Computed values

| Formula | System | Theory | Remark | Result |
|---|---|---|---|---|
| gas-phase ligand exchange between GaF3 and Si2H6 to form GaHF2 and SiH3SiH2F | - | ωB97X-D3(BJ) | - | entropy change from separated reactants to the transition state on the singlet potential energy surface at 298 K and 1 bar -149.9 J/(mol K); zero-point energy correction to the activation enthalpy from separated reactants (singlet pathway) 5.2 kJ/mol |
| H + RuCl4 → HCl + RuCl3 (abstraction, gas phase) | - | ωB97X-D3(BJ) | a ground state's spin is unsure | activation entropy at 298 K and 1 bar (from separated reactants, quartet path) -84.8 J/(mol K); zero-point contribution to the activation enthalpy (from separated reactants, quartet path) 14.7 kJ/mol |
| gas-phase conversion of Si(CH3)4 to Si(CH3)3(OCHO) via protonolysis by HCOOH with release of CH4 | - | ωB97X-D3(BJ) | - | entropy change from separated reactants to the transition state on the singlet potential energy surface at 298 K and 1 bar -163.2 J/(mol K); zero-point energy correction to the activation enthalpy from separated reactants (singlet pathway) -2.9 kJ/mol |
| the gas-phase protolysis Pt(MeCp)(CH3)3 + CH3OH → Pt(CH3O)(CH3)3 + MeCpH | MeCpH: 1-methylcyclopentadiene | ωB97X-D3(BJ) | - | entropy change from separated reactants to the transition state on the singlet potential energy surface at 298 K and 1 bar -184.8 J/(mol K); zero-point energy correction to the activation enthalpy from separated reactants (singlet pathway) -3.5 kJ/mol |
| gas-phase oxidative-addition pathway from Ru(CO)4 + H2O to RuH(OH)(CO)4 | - | ωB97X-D3(BJ) | - | entropy change from separated reactants to the transition state on the singlet potential energy surface at 298 K and 1 bar -144.2 J/(mol K); zero-point energy correction to the activation enthalpy from separated reactants (singlet pathway) -2.7 kJ/mol |
| gas-phase ligand exchange between SiH3N(CH3)2 and SiH2Cl2 to form SiH3Cl and SiH2ClN(CH3)2 | - | ωB97X-D3(BJ) | - | entropy change from separated reactants to the transition state on the singlet potential energy surface at 298 K and 1 bar -197.6 J/(mol K); zero-point energy correction to the activation enthalpy from separated reactants (singlet pathway) 11.1 kJ/mol |
| gas-phase reaction Hf(MeCp)2(CH3)2 + HOSiH2OSiH2OH → Hf(OSiH2OSiH2OH)(MeCp)2(CH3) + CH4 | second reactant: a molecular model of a pair of neighbouring silanols; surface modeled: silica | ωB97X-D3(BJ) | - | entropy change from separated reactants to the transition state on the singlet potential energy surface at 298 K and 1 bar -223.4 J/(mol K); zero-point energy correction to the activation enthalpy from separated reactants (singlet pathway) 4.7 kJ/mol |
| the gas-phase protolysis SnCl2 + HCOOH → Sn(HCOO)Cl + HCl | - | ωB97X-D3(BJ) | - | entropy change from separated reactants to the transition state on the singlet potential energy surface at 298 K and 1 bar -160.0 J/(mol K); zero-point energy correction to the activation enthalpy from separated reactants (singlet pathway) -7.3 kJ/mol |